| formula | case | method | remark | result |
|---|---|---|---|---|
| bare, unpassivated (0001) surface of the α polymorph of Al2O3 | surface O atom (bonded to 5 Al; 2.2 Å below the adsorbate-free surface's top heavy atom; one of 2 alike) beside reacted GaMe3 (split into CH3Ga (on O) and 2 × CH3 (on Al)), coverage 0.73 per nm² | PBEsol ΔSCF on r2SCAN+rVV10 geometries | its lab check passed, but had no case like this; other products may be lower | O 1s core-electron binding energy (CEBE) from the adsorbate-free substrate's vacuum level on a scale anchored to one measured line 535.85 eV; XPS chemical shift of O 1s from the substrate component 0.39 eV |
| (101) surface of α-cristobalite SiO2 with a single-silanol density of 4.9 nm⁻² | surface O atom (bonded to Si, and to Hf of the adsorbate; 0.4 Å below the adsorbate-free surface's top heavy atom) beside the adsorbed product of the step O-Hf(NEtMe)3* + glycol → O-Hf(NEtMe)2(OCH2CH2OH)* + HNEtMe (earlier: Hf(NEtMe)4 binds at O-H and loses NEtMe as HNEtMe), coverage 0.61 per nm² | PBEsol ΔSCF on r2SCAN+rVV10 geometries | its lab check passed, but had no case like this; the product may have lower forms | O 1s core-electron binding energy (CEBE) from the adsorbate-free substrate's vacuum level on a scale anchored to one measured line 536.40 eV; XPS chemical shift of O 1s from the substrate component -1.54 eV |
| monoclinic HfO2(-111) hydroxylated to 2.3 bridged and 2.3 terminal OH groups/nm² | O atom (bonded to C, and to Hf of the surface) of intact adsorbed acetone, coverage 0.76 per nm² | HSE06 ΔSCF on r2SCAN+rVV10 geometries | its lab check passed, but had no case like this; a bond of the surface opens | O 1s core-electron binding energy (CEBE) from the adsorbate-free substrate's vacuum level on a scale anchored to one measured line 535.99 eV; XPS chemical shift of O 1s from the substrate component 0.80 eV |
| pristine surface of amorphous InGaZnO4 | O atom (bonded to H and C, and to Zn of the surface; donating an H bond to O) of intact adsorbed iPrOH, coverage 0.86 per nm² | r2SCAN ΔSCF on r2SCAN+rVV10 geometries | its lab check passed, but had no case like this; one small patch, and a learned potential made the glass | O 1s core-electron binding energy (CEBE) from the adsorbate-free substrate's vacuum level on a scale anchored to one measured line 538.69 eV; XPS chemical shift of O 1s from the substrate component 2.66 eV; initial-state component of the O 1s binding energy shift with respect to the substrate line 1.45 eV; final-state (screening) contribution to the O 1s binding energy shift from the substrate line 1.21 eV |